Calculated properties

Formula; Space group; Method; Remark; Result
Ho2Se3; Fddd; HSE06 hybrid DFT; 4f levels left out; calculated least direct gap 2.00 eV
Pm₂TeS₂; P3̄m1; r²SCAN+rVV10; -; "electron mass (in the ab plane) 0.49 m_e; electron mass (along c) 0.82 m_e"
LiLuCu₂F₈; I422; r2SCAN meta-GGA; -; volume 11 Å³ per atom
Ba₄Fe₂S₄I₅; I4/m; r²SCAN+rVV10; -; "bulk over shear modulus 1.84; longitudinal sound speed 3.33 km/s; transverse sound speed 1.87 km/s; mean sound speed 2.08 km/s; Debye temperature 194 K; minimum lattice thermal conductivity 0.39 W/(m K)"